Simulation summary

Crystal, Space group, System, Method, Remark, Result
Fe(PF3)⁻ formation through loss of neutral PF3 in DEA to gaseous Fe(PF3)2, -, -, r2SCAN-D4//ωB97X-D3(BJ), not checked against measurements, minimum energy thermochemically required for the reaction at 0 K 0.45 eV
H2O* + Cl* -> HCl* + OH* step on the Si-terminated TaSi2(10-12) slab, -, -, r2SCAN+rVV10//rev-vdW-DF2, not checked against measurements, reaction energy at infinite separation of the adsorbed species 0.48 eV
LuSi, Cmcm, -, RPBE + defect scattering theory, not checked against measurements, "dilute-limit residual resistivity increase per at.% of excess Lu, off-stoichiometry accommodated by vacancies on the Si sublattice 119 uOhm cm"
the gas-phase reaction ZrEt4 → ZrEt3 + Et, -, -, r2SCAN-D4//PBE0-D3(BJ), not checked against measurements, ΔH_diss(298 K) of the bond 263.4 kJ/mol
otherwise H-terminated Si(001)-(2×1), -, "reaction Ga(CH3)3(g) → Ga(CH3)2* + CH3* (dissociative adsorption; Ga(CH3)2 goes to the Ge atom and CH3 to the Si atom) at the two atoms of one dimer (bare Si and bare Ge), periodic surface cell, 2.36 nm²", r2SCAN+rVV10, not checked against measurements, E_ads before reaction (negative = bound) -0.72 eV; E(product) − E(separated reactants) -2.75 eV
Si2N2O, Cmc2_1, "(V_O + V_Si) complex, charge 0, spin 1, about C1 symmetry, nucleus: Si with 1 O at 1.62 Å and 3 N at 1.70 to 1.74 Å, 3.4 Å from the atom with the most spin", PBEsol on HSE06 geometries, the ground state is unsure; the isotropic part lacks core polarization, A_iso(²⁹Si) 14.0 MHz; ²⁹Si anisotropic hyperfine parameter b (with A∥ = a + 2b) -0.73 MHz
MgO, -, "N_O, q = +1, S = 1, approximate D3d symmetry", r2SCAN on HSE06 geometries, -, combined contribution of all magnesium atoms to the net spin magnetisation 0.05 electrons; combined contribution of all nitrogen atoms to the net spin magnetisation 1.43 electrons; combined contribution of all oxygen atoms to the net spin magnetisation 0.52 electrons
C substitutional at the O site of freestanding single-layer SnO, -, -, HSE, "a lower bound, as the guest's own compounds aren't counted; not checked against measurements", E_f(q=0) under Sn-rich conditions with graphite as the C reference 4.51 eV; E_f(q=0) under O-rich conditions with graphite as the C reference 6.86 eV
dissociation of adsorbed AlCl2 into adsorbed AlCl and Cl on the Al/Rh-terminated RhAl(110) surface, -, -, harmonic transition-state theory on rev-vdW-DF2, this method missed its lab check on barriers, "log10 of the forward rate constant in s⁻¹ at 200 °C 11.2; log10 of the forward rate constant in s⁻¹ at 300 °C 11.4; log10 of the forward rate constant in s⁻¹ at 400 °C 11.6; log10(k_rev/s⁻¹) at 300 °C, per site at unit coverages 10.9"
InGaZnO4 in the amorphous phase, -, "In atom (neighbours O at 2.05, 2.07, 2.13, 2.29 and 2.45 Å; nearest metal Zn at 3.17 Å; 2.66 Å from the defect) at an O vacancy holding two H (charge +1; as two H on metals; the missing O was bonded to 1 Ga and 3 Zn; nearest metals Zn at 1.8 Å, Zn at 1.9 Å, Zn at 2.6 Å, Ga at 3.1 Å and In at 3.4 Å)", r²SCAN, a learned potential made the glass; the structure isn't a minimum in HSE06; this method's Ga and In couplings were 30 to 70% too small in two measured radicals; the isotropic part lacks core polarization; this form is never the stable one in HSE06, ¹¹⁵In isotropic hyperfine coupling constant -72.6 MHz; principal value of A(¹¹⁵In) with the smallest magnitude -70.5 MHz; intermediate-magnitude principal value of the ¹¹⁵In hyperfine tensor -73.3 MHz; principal hyperfine parameter Aii of ¹¹⁵In (largest in magnitude) -73.9 MHz
bare (0001)-oriented ruthenium surface, -, "ordered monolayer of the phosphonic acid C12H27O3P (R-PO(OH)2 → RPO3* + H2, R = dodecyl), 4.54 molecules per square nanometre, with 2 in the computational cell", r2SCAN+rVV10 on rev-vdW-DF2 geometries, this kind of calculation missed its lab check; such changes were mostly too negative, work-function modification Δϕ due to the coating -1.10 eV
CdS, P6_3mc, "slip by 1/3[2-1-10] on (0001), slip between the widely spaced atomic planes (shuffle)", LDA on r2SCAN geometries, not checked against measurements, γus (normal relaxation only) 566 mJ/m²